Simulation summary

| Crystal | System | Functional | Remark | Normalised mid-film polar displacement δ/δ_bulk along the bulk displacement direction [%] | in-plane polar displacement of cations relative to anions at the film centre (magnitude) [angstrom] | Polar cation shift u⊥ w.r.t. anions (film center, toward the + face) [angstrom] |
|---|---|---|---|---|---|---|
| free-standing wurtzite (P6_3mc) GaN(0001) slab with 6 cation layers | 2×2 surface unit cell (35 Å²) with 1 each of NH2⁻ and H⁺ adsorbed on the positive and negative sides, respectively | r²SCAN+rVV10 | not checked against measurements; without spin, though a triplet is lower in r2SCAN+rVV10; it may have no barrier to the lower form; only metastable | 92 | 0.000 | 0.586 |